MoO$_2$(CH$_3$)Cl adsorbed on the Mo(110) surface; rev-vdW-DF2; longest carbon-hydrogen bond length in the adsorbate: 1.15 Å; Mo–Cl bond distance in the adsorbate: 2.51 Å; longest molybdenum-oxygen bond length in the adsorbate: 2.24 Å
amorphous In-Ga-Zn-O (In:Ga:Zn = 3:2:1), Zn atom (bonded to 5 O; 4.00 Å from the defect) at an O vacancy (charge 0; the missing O was bonded to 3 In and 1 Ga; nearest metals Ga at 1.4 Å, In at 1.8 Å, In at 2.3 Å, In at 2.9 Å and Ga at 3.7 Å); r2SCAN meta-GGA (remark: such values missed their lab check; a learned potential made the glass; the structure isn't a minimum in HSE06); electric quadrupole interaction constant C_Q(⁶⁷Zn): -23.2 MHz; EFG asymmetry parameter η: 0.72
bare (100)-oriented germanium surface with asymmetric dimers in a primitive (2×2) pattern, C atom (in CH3; bonded to 3 H, and to Ge of the surface) of reacted AlMe3 (split into C2H6Al (on Ge) and CH3 (on Ge)), adsorbed at a surface density of 0.78 × 10¹⁴ per cm²; PBEsol ΔSCF on r²SCAN+rVV10 geometries (remark: not checked against measurements; other products may be lower); C 1s binding energy shift relative to C bonded to 3 H and Al in gas-phase trimethylaluminum: -0.95 eV
gaseous NiCl2⁺, doublet, cation of: nickel dichloride; r²SCAN-D4//ωB97X-D3(BJ) (remark: a ground state's spin is unsure); quartet–doublet electronic energy gap (E$_Q$ − E$_D$): -0.57 eV
surface step CCCCC* ⟶ CCCC* + C* on the silicon-terminated (112) facet of tetragonal WSi$_2$; harmonic transition-state theory on RPBE//rev-vdW-DF2 (remark: the surface itself rearranges; the saddle has no imaginary mode on a rigid slab); log10 of the forward rate constant in s⁻¹ at 200 °C: -4.2; log10 of the forward rate constant in s⁻¹ at 300 °C: -1.1; log10 of the forward rate constant in s⁻¹ at 400 °C: 1.1; log10 of the reverse rate constant in s⁻¹ at 300 °C, per site at unit coverages: 5.8
gas-phase reaction Bi(tBu)3 → BiH(tBu)2 + Me2C=CH2; ωB97M-V//PBE0-D3(BJ) (remark: not checked against measurements); enthalpy of reaction at 298 K: 71.7 kJ mol⁻¹; Gibbs energy change on reaction at 298 K and 1 bar: 12 kJ mol⁻¹; Gibbs energy change on reaction at 500 K and 1 bar: -29 kJ mol⁻¹; Gibbs energy change on reaction at 700 K and 1 bar: -69 kJ mol⁻¹
gas-phase dissociative ionization e⁻ + SiMe2(NCO) → SiMe(NCO) + CH3⁺ + 2 e⁻; r²SCAN-D4//ωB97X-D3(BJ) (remark: not checked against measurements); thermochemical threshold at 0 K: 12.67 eV
molybdenum disilicide (MoSi$_2$) (I4/mmm, no. 139), C11b-type, sheared along [100] on the (011) plane, remaining stresses relaxed to zero; r2SCAN meta-GGA; relative change in shear-plane spacing at 1.4% shear strain: 0.0 %; relative change in shear-plane spacing at 3.5% shear strain: 0.1 %; relative change in shear-plane spacing at 7% shear strain: 0.5 %; relative change in shear-plane spacing at 10.5% shear strain: 1.0 %; relative change in shear-plane spacing at 14% shear strain: 1.9 %
the gas-phase dissociation MoF2(NH2) → MoF2 + NH2; B2GP-PLYP-D3(BJ)//ωB97X-D3(BJ) (remark: not checked against measurements); dissociation energy at 0 K: 3.78 eV
wurtzite AlN alloyed with Sc at 25% of the cation sites, 0 GPa, one Al$_{36}$Sc$_{12}$N$_{48}$ quasirandom supercell, lowest of the unconstrained ferroelectric switching paths found, 48 formula units; r2SCAN meta-GGA (remark: not checked against measurements); energy barrier for polarization reversal: 73.2 meV per formula unit
amorphous InGaZnO$_4$ with 6.9 OH groups/nm², surface Ga atom (bonded to 4 O, and to N of the adsorbate; 0.8 Å below the adsorbate-free surface's top heavy atom) beside intact adsorbed Zr(NMe2)4, adsorbed at a surface density of 0.86 × 10¹⁴ per cm²; r²SCAN on r²SCAN+rVV10 geometries (remark: one small patch, and a learned potential made the glass; the surface is metastable, as it has a lower form; at best metastable, as a reacted form is lower); atoms-in-molecules (AIM) charge on Ga in the ground state: 1.89 e; Bader charge of Ga with the core hole (hole charge included): 2.26 e
bare CoSi2(111), ending in a Si-Co-Si trilayer, surface Si atom (bonded to 2 Co, and to N of the adsorbate; 0.1 Å above the adsorbate-free surface's top heavy atom; one of 2 alike) beside adsorbed atomic N, coverage 0.91 per nm²; r²SCAN+rVV10 (remark: a bond of the surface opens); shortest Si–Co bond: 2.25 Å; longest Si-Co bond distance: 2.29 Å; length of the Si-N bond to the adsorbed species: 1.79 Å
freestanding HfO$_2$ membrane with (001) faces and 6 cation layers, derived from the monoclinic P21/c polymorph, oxygen replaced with nitrogen on both faces, 1 × (3 out, 2 in) per face per 26 Å² cell; r²SCAN+rVV10 (remark: the same calculation in HSE06 missed its lab check; the k-mesh can miss a band edge); mean bulk-based ionization potential (IP) of the top and bottom surfaces: 8.09 eV
Zr$_3$Al$_3$C$_5$ (P6$_3$/mmc, no. 194), relaxed using the r2SCAN functional; r²SCAN with spin–orbit coupling + Boltzmann transport with a constant mean free path (remark: the same calculation in r2SCAN missed its lab check; so anisotropic that a polycrystal's value can lie far from the mean; numerically unsure, as it hardly conducts in one direction); ordinary R$_H$ (B ∥ a, B → 0, 295 K): -4.75 ×10⁻¹⁰ m³/C; initial slope dρ_H/dB of the ordinary Hall resistivity at 295 K for B ∥ c (negative if electron-like): -6.34 ×10⁻¹⁰ m³/C; ordinary R$_H$ at 295 K (low-field limit, directional average, negative if electron-like): -5.28 ×10⁻¹⁰ m³/C
alpha-aluminum oxide, O$_\text{i}$ center, charge +1, spin 1/2, about C1 symmetry, nucleus: O with 1 O at 1.33 Å and 3 Al at 1.90 to 2.08 Å, 1.33 Å from the atom with the most spin; r²SCAN on HSE06 geometries (remark: in a test radical the isotropic part was over 25% off the all-electron value); isotropic part of the ¹⁷O hyperfine tensor: -25.2 MHz; oxygen-17 anisotropic hyperfine constant b, defined by A∥ = a + 2b: -34.3 MHz
isolated system of one neutral vanadium atom and one neutral gold atom, lowest-energy electronic solution found, vs. two non-interacting atoms; scalar-relativistic LDA (remark: not checked against measurements); interaction energy at a separation of 0.7 Å: 721.0 eV; interaction energy at a separation of 0.8 Å: 416.2 eV; interaction energy at a separation of 0.9 Å: 248.7 eV; interaction energy at a separation of 1 Å: 152.2 eV; interaction energy at a separation of 1.1 Å: 94.09 eV; interaction energy at a separation of 1.2 Å: 58.47 eV